First-principles data

1. amorphous InGaZnO₄ quenched at 270 K/ps, O atom (bonded to 1 Ga and 2 Zn; 3.78 Å from the defect) at an O vacancy (charge +2; the missing O was bonded to 2 In and 1 Zn; nearest metals Zn at 2.0 Å, In at 2.5 Å, In at 2.6 Å, Zn at 2.8 Å and Zn at 3.0 Å): LAK on r2SCAN geometries (remark: such values missed their lab check; a learned potential made the glass; includes a lasting rearrangement of the glass) ¹⁷O QCC (C_Q) -3.44 MHz